Calculated properties

- α-Al2O3 (R-3c), Mg on Al's site next to Si on Al's site, in its lowest form at each charge: HSE06 (remark: the supercell may bias an open shell's anisotropy; its two charges lie on unlike sites or axes; not checked against measurements) ε(+1/0) − E_VBM at ΔV/V = -1.5% (hydrostatic) 0.311 eV, ε(+1/0) − E_VBM at ΔV/V = +1.5% (hydrostatic) 0.393 eV, CTL (+1/0) referenced to the valence band edge, -2% in-plane biaxial strain on (001) 0.192 eV, CTL (+1/0) referenced to the valence band edge, +2% in-plane biaxial strain on (001) 0.324 eV, Fermi level above EV at which the stable charge state changes between +1 and 0, for the lowest-energy defect orientation at -1% strain under uniaxial stress along [100] 0.328 eV, Fermi level above EV at which the stable charge state changes between +1 and 0, for the lowest-energy defect orientation at +1% strain under uniaxial stress along [100] 0.347 eV